Calculated properties

Calculations on Sc3RuPt2(10-10) (P-3m1, No. 164) (7.9 Å thick film) with r2SCAN yield a density of states within about 0.2 eV of the Fermi level of 0.532 states/eV per atom.
With PBEsol, we obtain for ordered Ge0.5Si2.5C(11-20) (P3m1, No. 156) (6.7 Å thick film) a surface energy of 0.7 J/m².
Calculations on V2Se3 (P-1, No. 2) with HSEsol (remark: not the ground state) yield a largest spin moment on one atom of 2.069 μB.
Calculations on Mn2SSe2 (R-3m, No. 166) with LDA (remark: without LO-TO splitting) yield a highest zone-center phonon of 286 cm⁻¹.
Calculations on the (10-10) surface of SrMgPt2Si2 (P-3m1) (11.0 Å film) with r2SCAN+D3(BJ)-ATM+SOC yield a calculated band gap of 0.0 eV.
Calculations on Ta2Se (P4/nmm, No. 129) with HSE12s yield a density of states within about 0.4 eV of the Fermi level of 0.505 states/eV per atom.
With HSE06, we obtain for IrNiCu5 (Cm) a volume of 12 Å³ per atom.
Calculations on Cs2RbI3 (Immm, No. 71) with r2SCAN-L (remark: doubtful: it includes the strain energy of another functional's geometry) yield a formation energy of -1.8 eV per atom.
With HSEsol+SOC, we obtain for a sheet of BiSe2 (C2/m) (1 layer) an electron affinity of 4.5 eV.
Calculations on MgZr3(001) (Pmmn, No. 59) (11.0 Å thick film) with PBEsol yield a calculated band gap of 0.0 eV.
With LDA, we obtain for the (100) surface of SrYSb (I4/mmm) (9.5 Å film) (remark: doubtful: it includes the strain energy of another functional's geometry) a surface energy of 1.0 J/m².
Calculations on Al5Si(10-10) (P-62m, No. 189) (16.9 Å thick film) with HSE06 (remark: doubtful: it includes the strain energy of another functional's geometry) yield a surface energy of 1.0 J/m².
With r2SCAN, we obtain for a neutral Ba-on-Y antisite in BaYMn4P4 (P4/mmm) (40-atom cell) a density of states within about 0.4 eV of the Fermi level of 0.464 states/eV per atom, a spin polarisation near the Fermi level of -7.49 %, a net spin moment of the cell of 31.77 μB and a largest spin moment on one atom of 2.148 μB.
With r2SCAN+rVV10+SOC, we obtain for TaWN2 (Cmc2_1, No. 36) a density of states within about 0.4 eV of the Fermi level of 0.385 states/eV per atom.
Calculations on a (111) film of TiAl3 (about 11 Å thick) with BEEF-vdW yield a work function of 4.6 eV.
Calculations on Ga(Pb) in RbPb2Br5 (Fmmm, No. 69) (substitution level 1/8) with B3PW91 yield a calculated gap between filled and empty levels of 1.929 eV, a net spin moment of the cell of 1 μB and a largest spin moment on one atom of 0.371 μB.
Calculations on GeSi6C6Sn (Cm, No. 8) with r2SCAN+SOC yield a density of states within about 0.4 eV of the Fermi level of 0.073 states/eV per atom.
Calculations on Ga5NP3As(11-20) (R3m, No. 160) (5.6 Å thick film) with LDA yield an electron affinity of 4.9 eV.
With HSE06, we obtain for neutral Va(Sc) in ScTaRuIr (F-43m, No. 216) (32-atom host supercell) a density of states within about 0.4 eV of the Fermi level of 0.584 states/eV per atom.
With WC, we obtain for Li3SrTa4O12 (Im-3) a density of states within about 0.4 eV of the Fermi level of 0.137 states/eV per atom.
Calculations on In4SnTe5(100) (I4/mmm, No. 139) (8.8 Å thick film) with MACE-MPA-0 (machine-learned potential) (remark: doubtful: the cells may differ in a second way, such as a distortion that only some of them made, so their differences needn't come from the stated change) yield a surface energy of 0.2 J/m².
With PBEsol, we obtain for Zr4CoGa(101) (P4/mcc, No. 124) (4.1 Å thick film) a work function of 3.7 eV.
Calculations on Al substituting for Si in Hf2Si (I4/mcm) (1 in 8) with r2SCAN yield a lattice constant a of 6.586 Å, a lattice constant c of 5.183 Å, a mean distance from the doped site to its 10 nearest neighbours of 2.783 Å and a change in volume per atom of 1.114 %.
With PBEsol, we obtain for K2SiH6(11-20) (P-3m1, No. 164) (7.9 Å thick film) a surface energy of 0.4 J/m².